Computed values

crystal, system, theory, remark, "O 1s core ionization energy (relative to the vacuum level of the surface with no adsorbate, calibrated using one experimental peak) [eV]", oxygen 1s core-electron binding energy shift (ΔCEBE) from the same level in the substrate [eV]
"hydroxylated monoclinic HfO2(-111), with 2.3 terminal OH and 2.3 bridging OH per nm²", "surface O atom (bonded to 2 Hf, and to Ir of the adsorbate; 0.7 Å below the adsorbate-free surface's top heavy atom) beside the adsorbed product of the step O-H* + Ir(acac)3 → O-Ir(acac)2* + Hacac, coverage 0.76 per nm²", HSE06 ΔSCF on r²SCAN+rVV10 geometries, "its lab check passed, but had no case like this; the product may have lower forms", 534.86, -0.33